Simulation summary

r2SCAN meta-GGA gives the magnesium aluminum oxide MgAl2O4 (P21/c) a magnetic moment of 0.00 Bohr magnetons per atom.
r²SCAN+U predicts that CrCeSbO6 (P-31c) has a bulk modulus B of 175 GPa.
the study of doping limits (r²SCAN, against HSE06's band edges) gives the indium aluminum oxide In3AlO6 (R-3) an n-type Fermi-level pinning position below the conduction band edge of -1.39 eV and a p-type dopability limit above the valence band edge of 0.95 eV.
r²SCAN+rVV10 gives Ba3Ir2Zn7 (I4/mmm) a magnetic moment of 0.00 Bohr magnetons per atom.
r2SCAN meta-GGA predicts that NiCd15Si16N32 (P1) (remark: the magnetic order is undecided) has a magnetic moment of 0.03 Bohr magnetons per atom.
r2SCAN meta-GGA gives Al at an interstitial site in strontium titanium oxide Sr4Ti3O10 (I4/mmm) a ΔV on adding one Al atom of 17.9 Å3 and a net cell magnetic moment change ΔM for one added Al atom of 2.19 Bohr magnetons.
r2SCAN meta-GGA predicts that GeC6P2H18Cl4 (P21/c) has an optical dielectric constant calculated with r2SCAN of 2.96.
r²SCAN+rVV10 predicts that NbV3Te8 (P-6m2) has a lowest antisite pair formation energy of -0.10 eV.
r²SCANh gives Ti5Mg4SiO16 (Cm) a magnetic moment of 0.00 Bohr magnetons per atom.
a hydrogen-like model (on r²SCAN+rVV10's band mass) predicts that Cu at an interstitial site in Ga4Sb3As (P-43m) (remark: a hydrogen-like estimate) has a defect donor level below the conduction band edge of 0.01 eV and a depth ΔE of the deepest defect level from the closer of Ec and Ev of 0.01 eV.
r2SCAN meta-GGA gives Hf2BBi (P63/mmc) a bulk modulus B of 118 GPa.
r2SCAN meta-GGA predicts that Cu2GeSeS2 (Imm2) has a rigidity modulus of 34 GPa and a Young's modulus of elasticity of 89 GPa.
r2SCAN meta-GGA gives the calcium aluminum oxide CaAl2O4 (P21/m) a formation energy of -3.33 eV atom⁻¹. Measurements on CaAl2O4 (P21/c) find a formation enthalpy of -2326.3 kJ/mol (298.15 K).
r²SCAN+rVV10 gives the lanthanum magnesium oxide La3MgO (Pm-3m) an elongation of the crystal's equilibrium form of 1, a flatness of the Wulff construction of 1, a fractional area of the dominant set of symmetry-equivalent faces on the Wulff polyhedron of 44 %, a surface energy weighted by Wulff facet area fractions of 1.063 J/m^2, a formation energy E_f of 5 nm NPs of -1.111 eV atom⁻¹ and a Wulff shape sphericity Ψ of 0.95.
r²SCAN+rVV10, averaged at 300 K gives AlCdSbTe (Pmn21) an avg. mh* of 0.39 m₀.
r2SCAN meta-GGA gives Cl at an interstitial site in aluminum germanide Al8Ge (I4/mmm) a ΔV on adding one Cl atom of 37.6 Å3 and a net cell magnetic moment change ΔM for one added Cl atom of 0.00 Bohr magnetons.
r²SCAN+rVV10 gives Ba5OS4 (I4) a computed band gap of 2.59 eV.
r2SCAN meta-GGA predicts that the (011) surface of calcium nickel germanide Ca5Ni17Ge8 (Amm2) (no spin) has a specific surface energy of 1.20 J/m^2.
HSE06 hybrid DFT predicts that Cd2HgTeSe2 (Cmc21) has a computed smallest direct gap of 1.00 eV.
RPBE predicts that the (100) surface of zirconium cobalt germanide Zr4Co4Ge7 (I4/mmm) has a DFT-RPBE adsorption energy E_ads of H of -0.91 eV.
r2SCAN meta-GGA predicts that Zr2CsSb3O12 (R-3c) has a mean atomic volume of 18.4 A^3/atom.
HSE06 hybrid DFT gives stannite-type ZnCu2SiS4 a computed smallest direct gap of 2.55 eV. In experiments on ZnCu2SiS4 (wurtz-stannite, Pmn21), the smallest direct gap is 3.32 eV (300 K).
r2SCAN meta-GGA predicts that the (201) surface of Sr8Mn3N8 (C2/m) has a specific surface energy of 0.69 J/m^2.
r²SCAN0 gives rock-salt BaO (Fm-3m) a magnetic moment of 0.00 Bohr magnetons per atom.